DFT results

- diamond cubic Si in Fd-3m, C on Si's site next to a vacancy of Si, charge +1, spin 1/2, about C3v symmetry, nucleus: Si with 1 C at 1.91 Å and 3 Si at 2.38 to 2.41 Å, 1.91 Å from the atom with the most spin, mean of 3 alike: PBEsol on HSE06 geometries (remark: sensitive to the k-mesh) Voronoi spin population of the atom 0.013 electrons
- monoclinic HfO2 in P21/c, interstitial Ni (Ni(i)), charge +3, spin 1/2, about C1 symmetry, nucleus: Hf with 7 O at 2.02 to 2.23 Å and 1 Ni at 2.56 Å, 2.56 Å from the atom with the most spin: DD-PBE0 on HSE06 geometries Voronoi spin population of the atom -0.002 electrons
- 3C-SiC, B substitutional on Si (B(Si)), 3C polytype, charge 0, spin 1/2, about C3v symmetry, nucleus: Si with 4 C at 1.89 Å, 4.65 Å from the atom with the most spin, mean of 3 alike: r²SCAN on HSE06 geometries Voronoi spin population of the atom 0.005 electrons